DFT results

## NbC (F-43m)
GGA-PBE results
density of states N(E) averaged over approximately E_F ± 0.2 eV: 0.488 states/eV per atom
average v_F: 5.418 10⁵ m/s